compound, space group, case, functional, result
Ti4C3N, R-3m, "(11-20) surface, 7.6 Å film", r2SCAN, E_vac − E_F 3.86 eV
YSc5N6, "P2/m, No. 10", "substitutional indium impurity at the scandium site (site 1 of 3), 1 of 10 replaced", PBEsol, substitution energy 4.76 eV